Simulation summary

Cs₄H₄S₂TeSe (#8) was studied in BLYP (remark: doubtful: it includes the strain energy of another functional's geometry), where its alloy formation enthalpy from the Pm parent compounds Cs₂H₂SSe and Cs₂H₂STe equals 1.207 meV per atom.